{"compound": "InGaZnO4 (amorphous)", "system": "reaction In-O + H2S → In-SH + H-O of one molecule with one In-O bond, at one 2.07 Å bond picked for a low transition state and for a low product, with the attacked In bonded to 5 O, and the leaving O to 1 Zn, 2 Ga and 1 In at angles of 93°, 117° and 129° to the bond", "method": "r2SCAN+rVV10", "remark": "this method missed its lab check on reaction energies; a learned potential made the glass; other bonds change too; the search is unsure in glasses with a metal; the molecule splits at another bond first; the attacked bond doesn't fully break", "reaction energy (from the free gas and the empty glass, negative if favourable) [eV]": -0.43}
{"compound": "α-cristobalite SiO2(101) surface with 4.9 single silanol groups per nm²", "system": "band of the Si-O stretch of OH bonded to Hf and Si (one mode per cell) at the reacting site before the step O-HfCl3* + MeOH → O-HfCl2(OMe)* + HCl (earlier: HfCl4 binds at O-H and loses Cl as HCl), 1.6 nm² cell", "method": "r2SCAN+rVV10", "remark": "not checked against measurements; less sure, as it couples to atoms that were held", "infrared intensity (per cell, field normal to the surface) [km/mol]": 49}
{"compound": "the reaction AlH(N(CH3)2)* → Al(N(CH3)2)* + H* on Al/Cu-terminated η2-CuAl(001) (axes b < c < a)", "method": "rev-vdW-DF2", "remark": "this method puts whole depositions too far uphill", "reaction energy (each species adsorbed separately) [eV]": 0.25}
{"compound": "decomposition of SiH2Cl2* to SiH2Cl* + Cl* over silicon-terminated Mo3Si(110) with preadsorbed iodine (5.9 atoms/nm²)", "system": "1.35 nm² cell", "method": "harmonic transition-state theory on r2SCAN+rVV10//rev-vdW-DF2", "remark": "the same calculation in rev-vdW-DF2 missed its lab check on clean surfaces' barriers; the saddle has no imaginary mode on a rigid slab; the layer rearranges into a higher form than its reference, and a lower one may exist; any barrier to entering the layer is left out; DFT didn't follow the whole path", "log10 of the reaction probability per collision from the gas (300 °C, if the layer doesn't block it)": -19.9}
{"compound": "N2H4(ads) → NH2NH(ads) + H(ads) on MeCp-covered Ir(211) (1.6 MeCp/nm²)", "system": "1.82 nm² cell", "method": "RPBE//rev-vdW-DF2", "remark": "the clean surface's cell may differ in width", "energy of the transition state less that on the clean surface, both relative to the gas [eV]": 0.38}
{"compound": "the reaction Ru(PhEt)(chd)* → Ru(PhEt)* + chd* on Ru(10-15)", "system": "PhEt: ethylbenzene, chd: 1,3-cyclohexadiene", "method": "harmonic transition-state theory on rev-vdW-DF2", "remark": "this method missed its lab check on barriers; an adsorbate's ring lies on the surface, and has nearly left its metal", "log10 of the backward rate constant in s⁻¹ (300 °C, per site at unit coverages)": 1.2}
{"compound": "4H-SiC", "space_group": "P63mc, no. 186", "system": "niobium at the carbon position (Nb(C)), 4H polytype, quasi-cubic (k) C site, charge +2, 1 unpaired electron, Nb relaxed off the site", "method": "HSE06 (partly with r2SCAN force constants) + T-matrix", "remark": "not checked against measurements; the defect's scattering is probably a little low; a charged defect's resonance can depend on the cell's size; leaves out scattering by the defect's spin or reorientation; from a small supercell, whose images affect the defect strongly", "lowest resonant phonon-scattering frequency (sharp or broad, from the scattering phase shifts) [THz]": 4.5}
{"compound": "Ni replacing Ti at the (113) twin boundary of C54-type TiSi2", "system": "1.4 solute atoms per nm², with a the shortest axis and c the longest", "method": "RPBE", "remark": "not checked against measurements", "segregation energy from the same sort of site in bulk TiSi2 (negative if bound) (most stable site) [eV]": -1.66}
{"compound": "La on Ti's site in a stack of amorphous HfO2 and amorphous SiO2 between TiN(001) electrodes with 1.7 more O per nm²", "system": "0.6 Å from the electrode's outer plane at interface 1 (with the amorphous HfO2), at a site bonded to 5 N + 1 O, 8.6×10¹³ per cm²", "method": "HSE06", "remark": "one site in one model; a hybrid's energy for a metal is a doubtful reference; not checked against measurements", "formation energy at the electrode's Fermi level (against double hcp La and hcp Ti) [eV]": 3.03}
{"compound": "the aqueous cleavage of the In-P bond of InCl2(H2O)-PH2 (a cluster model of InP) by acid hydrolysis with H3O⁺", "system": "3 further explicit waters, etchant at 1 mol/L, hydrolysis", "method": "ωB97M-V/SMD//B3LYP-D4", "remark": "this method missed its lab check; includes the metal's uptake of water; the metal may hold too few waters", "electronic energy of the first transition state relative to the separated reactants (2 H transfers) [kJ/mol]": 7.9}
{"compound": "clean MgO(100)", "system": "ordered monolayer of the alcohol C10H5F17O (R-OH → RO* + H*, R = 1H,1H,2H,2H-perfluorodecyl, H* on a surface anion)", "method": "BEEF-vdW on rev-vdW-DF2 geometries", "remark": "this kind of calculation missed its lab check; at one density or more, protons moved, so the layer isn't quite the equation's product", "packing density with the lowest energy per molecule (out of 2.84, 3.25 and 3.79) [molecules/nm²]": 3.25}
{"compound": "gaseous EtSH", "system": "name: ethanethiol", "method": "G0W0@ωB97X-D3(BJ)//ωB97X-D3(BJ)", "binding energy of occupied level 1 (counted from the highest, with levels of like energy grouped) [eV]": 9.3, "binding energy of occupied level 2 (counted from the highest, with levels of like energy grouped) [eV]": 11.8, "binding energy of occupied level 3 (counted from the highest, with levels of like energy grouped) [eV]": 13.0, "binding energy of occupied level 4 (counted from the highest, with levels of like energy grouped) [eV]": 13.6, "binding energy of occupied level 5 (counted from the highest, with levels of like energy grouped) [eV]": 14.3, "binding energy of occupied level 6 (counted from the highest, with levels of like energy grouped) [eV]": 15.2}
{"compound": "a-InGaZnO (In:Ga:Zn = 3:1:1)", "system": "11 non-hydroxyl O atoms (those within 4 Å of the defect) at interstitial H (charge -1; as a hydroxyl; nearest metals Zn at 2.3 Å, In at 2.5 Å, Zn at 2.5 Å, In at 2.7 Å and In at 3.0 Å)", "method": "r2SCAN", "remark": "not checked against measurements; a learned potential made the glass; metals trap two of the electrons, and in HSE06 such forms are almost never as stable as charge +1; without the cell's charged background, about 0.2 eV higher per unit of positive charge", "mean initial-state O 1s binding-energy shift (relative to the same atoms without the defect) [eV]": -0.21}
{"compound": "O interstitial near the o-HfO2(100)/a-SiO2 interface", "system": "1.2 Å into the amorphous SiO2 from interface 1, bonded to 2 O at charge +2, bonded to 1 Hf + 1 Si at charge -2, Fermi level at the VBM of orthorhombic HfO2, against O2 molecules", "method": "r2SCAN", "remark": "one site in one model; not checked against measurements", "formation energy (charge 0) [eV]": 0.83, "formation energy (charge -1) [eV]": 2.66}
{"compound": "product complex for the gas-phase ligand-exchange reaction AlHF2 + SiH4 → AlH2F + SiH3F", "system": "singlet", "method": "ωB97X-D3(BJ)", "Si-F distance (bond that the reaction forms) [Å]": 1.68, "Si-F Mayer bond order (bond that the reaction forms)": 0.80}
{"compound": "HfF4(100)", "system": "ligand transfer F* + Zn(C2H5)2 → C2H5* + ZnF(C2H5), which hands C2H5 to a top Hf atom (originally bonded to 6 F), 1.52 nm² cell", "method": "r2SCAN+rVV10", "length of the new C-Hf bond in the product [Å]": 2.15}